DFT results

[DFT-PBEsol] InAlNSb (R3m): formation energy = -0.01 eV/atom
[PBE+D3] Cd2AsBr (R3m) (remark: doubtful: it includes the strain energy of another functional's geometry): formation energy = -0.37 eV/atom
[PET-MAD-S 1.6 (machine-learned potential)] Ga2AlN3 (No. 186): formation energy = -1.00 eV/atom
[DFT (LDA)] HfWTi2O8 (C222) (remark: doubtful: it includes the strain energy of another functional's geometry): formation energy = -3.17 eV/atom
[DFT (r2SCAN)] SrCaZr2O6 (No. 65): formation energy = -3.54 eV/atom
[DFT (LDA)] T-phase bismuth iron oxide (No. 99) (remark: not the ground state; doubtful: it includes the strain energy of another functional's geometry): formation energy = -1.30 eV/atom
[rev-vdW-DF2] rutile MoO2 (P42/mnm): formation energy = -1.94 eV/atom [observed: formation enthalpy -130 kcal/mol (tetragonal, TiO2 type, 298 K)]
[DFT (r2SCAN)] AuScZn2 (No. 225) (remark: doubtful: it includes the strain energy of another functional's geometry): formation energy = -0.48 eV/atom